Q: What does mBEEF give for a (0001) film of La2Pt6Zn (about 12 Å thick (on the ordered crystal's own axes), with Ir for the outermost Pt)?
A: The near-Fermi-level density of states (DOS, window half-width ≈ 0.2 eV) is 1.012 states/eV per atom.